{"formula": "SnGe7C4", "sg": "P3m1", "case": "uniaxial strain ε = +0.5% along [11-20]", "xc": "MS-B86bl", "DOS within ~0.4 eV of E_F [states/eV per atom]": 0.144}
{"formula": "intermetallic Pd4Pt", "sg": "Fmmm", "xc": "DFT (PBEsol)", "DOS within ~0.4 eV of E_F [states/eV per atom]": 1.684, "highest zone-center phonon frequency of the computed cell [cm⁻¹]": 225.0}